First-principles data

formula  system  theory  remark  shortest bond from adsorbate S to surface Ni [Å]
ethanethiol on the clean Ni(111) surface  non-dissociative adsorption, θ = 1.20 nm⁻²  rev-vdW-DF2  at best metastable, as a reacted form is lower in r2SCAN+rVV10  2.15
EtSH adsorbed on bare NiSi(010), in the setting Pnma, whose b is the shortest axis  non-dissociative adsorption, θ = 0.89 nm⁻²  rev-vdW-DF2  the thin slab distorts; the surface is metastable, as it has a lower form; at best metastable, as a reacted form is lower in r2SCAN+rVV10  2.28
MeSH adsorbed on bare NiAl(110)  non-dissociative adsorption, θ = 1.08 nm⁻²  rev-vdW-DF2  -  2.27